Calculated properties

Co1 H3 Sc1 in Cmcm, orthorhombic by r2SCAN (remark: doubtful: the average over energy may be far from the value at the Fermi level itself, and can even change the other way) -> DOS near EF (about ±0.4 eV) 0.240 states/eV per atom
WMoSSe3 in Pm, sheet, 2 layers by HSE06@PBE (remark: doubtful) -> electron affinity 3.97 eV
stannite Cu2HgGeS4 in I-42m, Co substituting for Ge, 1 in 5 by r2SCAN -> computed largest spacing between adjacent energy levels near the Fermi level 0.294 eV, computed occupied-unoccupied gap 0.000 eV [expt.: undoped Cu2HgGeS4 (high-temperature orthorhombic, Pmn21): band gap 1.6 eV]
Ca1 F6 Sn1 in Fm-3m, cubic by HSE06 -> volume 18.9 Å³ per atom
W3VS7Se in P3m1, Sb substituting for Se, 1 in 4 by r2SCAN+D3(BJ) -> cell parameter a 3.185 Å, lattice parameter c 24.89 Å, average distance from the dopant site to its 3 nearest neighbors 2.783 Å, relative change in volume per atom 0.617 %
Ge1 Mn2 in P63/mmc, hexagonal, Si substituting for Ge, substituted fraction x = 1/12 by PBEsol -> DOS near EF (about ±0.4 eV) 0.960 states/eV per atom, spin polarization P close to the Fermi level -10.65 %, total spin moment ms of the cell 47.84 μ_B, largest on-site spin moment 2.142 μ_B
Pt5 Sc2 Zn1 in Pbam, orthorhombic by r2SCAN+SOC -> DOS near EF (about ±0.4 eV) 0.144 states/eV per atom
Bi1 Sb3 Y4 in Pm-3m, cubic, Te substituting for Bi, substituted fraction x = 1/4 by r2SCAN -> cell parameter a 6.227 Å, average distance from the dopant site to its 6 nearest neighbors 3.136 Å, relative change in volume per atom -0.578 %
Cd2 S3 Se3 Zn4 in Pm, monoclinic by DD-r2SCANH -> computed largest spacing between adjacent energy levels near the Fermi level 2.647 eV, computed occupied-unoccupied gap 2.647 eV
Cd1 Cl6 Na2 Sn1 in R3, rhombohedral, neutral Cd-on-Na antisite (site 2 of 2), relative to the pure elements, supercell of 30 atoms by r2SCAN+D3(BJ) -> ΔEf 3.50 eV
Co1 Ge1 Ti1 in P63mc, hexagonal by PBEsol -> DOS near EF (about ±0.2 eV) 1.014 states/eV per atom, Hill-averaged shear modulus GH 65.88 GPa, Young's modulus (Voigt–Reuss–Hill average) 174.7 GPa, single-crystal elastic constant C11 294.4 GPa, single-crystal elastic constant C12 164.8 GPa, single-crystal elastic constant C13 115.9 GPa
Ga2 In6 O8 Pt1 in Fm-3m, cubic, Cd substituting for In, substituted fraction x = 1/12 by LC-ωPBE (remark: doubtful) -> computed occupied-unoccupied gap 4.698 eV
SiO2 in Pnnm, N substituting for O (site 1 of 3), 6.25% N by HSE06 -> cell parameter a 5.063 Å, length of lattice vector b 8.934 Å, lattice parameter c 8.664 Å, average distance from the dopant site to its 2 nearest neighbors 1.708 Å, relative change in volume per atom 0.968 %
Ir1 Ru1 Sc2(1 1 0) surface in Fm-3m, cubic, 4.5 Å slab by r2SCAN+SOC -> DOS near EF (about ±0.2 eV) 1.113 states/eV per atom
Co3 Ge4 Y2 Zn1 in C222, orthorhombic, Sc substituting for Y, substituted fraction x = 1/6 by r2SCAN -> DOS near EF (about ±0.4 eV) 0.569 states/eV per atom, spin polarization P close to the Fermi level -11.23 %, total spin moment ms of the cell 3.908 μ_B, largest on-site spin moment 1.600 μ_B
Au3 Mg2 Ti1(1 0 1) surface in P4/mmm, tetragonal, 6.0 Å slab by r2SCAN+D3(BJ)-ATM -> E_vac − EF 3.84 eV